Calculated properties

HISS gives an undercoordinated Si site (one dangling bond, three bonds to C) occupied by N instead of Si near the interface of SiO₂ on {0001}-oriented 4H-SiC (0.8 Å into the 4H-SiC from interface 1, the Si face, (0001), of 4H-SiC against SiO2) (remark: one site in one model; not checked against measurements) a passivation reaction energy (negative if exothermic) exchanging atoms with N2 molecules and Si (Fermi level at mid-gap of 4H-SiC) of 3.42 eV.
HISS gives a Si dangling bond (backed by three Si) with N in place of the Si near the interface of nitrided SiO2 on Si(001) (1.4 Å into the Si from interface 1) (remark: one site in one model; not checked against measurements) a passivation reaction energy (negative if exothermic) exchanging atoms with N2 molecules and Si (Fermi level at mid-gap of Si) of -0.74 eV.
HISS gives a Si dangling bond (backed by three Si, a centre of the Pb family) with N in place of the Si near the interface of SiO2 on Si0.75Ge0.25(110) strained to Si (0.8 Å into the Si0.75Ge0.25 from interface 2) (remark: one site in one model; not checked against measurements) a passivation reaction energy (negative if exothermic) exchanging atoms with N2 molecules and Si (Fermi level at mid-gap of Si0.75Ge0.25) of -1.54 eV.